Task: estimate the DFT-HSE06 result for the complex formed by a substitutional Au dopant and a substitutional Te dopant in diamond cubic Si (remark: another spin is within 0.1 eV).
Answer: defect magnetic moment μ in the q = +1 state 2 μ_B

Task: estimate the DFT-HSE06 result for C on O's site next to In on Hf's site in monoclinic HfO2 (space group P21/c).
Answer: defect magnetic moment μ in the q = +3 state 0 μ_B, defect magnetic moment μ in the q = 0 state 1 μ_B and defect magnetic moment μ in the q = -3 state 0 μ_B

Q: What does DFT-HSE06 give for the complex formed by a substitutional Cl impurity at the O site and an O interstitial in m-ZrO₂ (remark: Cl_O–O_i(+5) has rearranged away from the named sites; the host may rearrange around Cl_O–O_i(+5); Cl_O–O_i(+5) may not be converged)?
A: The defect magnetic moment μ in the q = +5 state is 0 μ_B.

Q: What does DFT-HSE06 give for the complex formed by a substitutional F impurity at the O site and an O interstitial in β-Ga₂O₃ (remark: the host may rearrange around F_O–O_i(+1))?
A: The defect magnetic moment μ in the q = +1 state is 0 μ_B.

Q: What does DFT-HSE06 give for the complex formed by a substitutional Mg impurity at the Al site and the Al vacancy in theta-Al₂O₃ (remark: Mg_Al–v_Al can rearrange into a lower defect)?
A: The defect magnetic moment μ in the q = -2 state is 2 μ_B.

Task: estimate the DFT-HSE06 result for a substitutional Ta impurity at the Hf site in monoclinic ordered Hf₀.₅Zr₀.₅O₂ (space group Pc, #7) (modeled as an ordered alloy) (remark: some electrons of Ta_Hf(-4) may be the host's own).
Answer: defect magnetic moment μ in the q = -4 state 1 μ_B

Task: estimate the DFT-HSE06 result for the complex formed by a substitutional C impurity at the O site and a substitutional F impurity at the O site in α-quartz SiO₂ (remark: C_O–F_O(0) has rearranged away from the named sites).
Answer: defect magnetic moment μ in the q = 0 state 1 μ_B

Task: estimate the DFT-HSE06 result for P on C's site next to a vacancy of Si in 4H-SiC (space group P63mc) (remark: P_C–v_Si(0) can rearrange into a lower defect; P_C–v_Si can rearrange into a lower defect; another spin is within 0.1 eV).
Answer: defect magnetic moment μ in the q = 0 state 1 μ_B

Q: What does DFT-HSE06 give for the complex formed by a substitutional Li impurity at the Ga site and a F interstitial in wurtzite GaN (space group P6₃mc, #186) (remark: Li_Ga–F_i can rearrange into a lower defect)?
A: The defect magnetic moment μ in the q = -1 state is 0 μ_B, the defect magnetic moment μ in the q = -2 state is 1 μ_B and the defect magnetic moment μ in the q = -3 state is 0 μ_B.

Task: estimate the DFT-HSE06 result for the complex formed by a substitutional Al impurity at the In site and a substitutional W impurity at the In site in cubic In₂O₃.
Answer: defect magnetic moment μ in the q = +3 state 0 μ_B

Q: What does DFT-HSE06 give for a substitutional W impurity at the In site in monoclinic InGaZnO₄ (space group P2/m, #10) (modeled as an ordered alloy)?
A: The defect magnetic moment μ in the q = +2 state is 1 μ_B and the defect magnetic moment μ in the q = +1 state is 2 μ_B.